DFT results

B3LYP predicts that InSc₂BN₄ (P3m1) has a calculated smallest valence-to-conduction band gap at the same k-point of 2.337 eV.
r²SCAN gives orthorhombic perovskite ZnNaF₃ (biaxial ε_∥ = +3%, (001) plane) a calculated smallest valence-to-conduction band gap at the same k-point of 4.510 eV.